DFT results

With LDA, we obtain for Co4Y4SiGe3 (space group I4mm, tetragonal) (remark: doubtful: it includes the strain energy of another functional's geometry) a mixing enthalpy with respect to P4/nmm YCoSi and P4/nmm YCoGe of 1.177 meV/atom.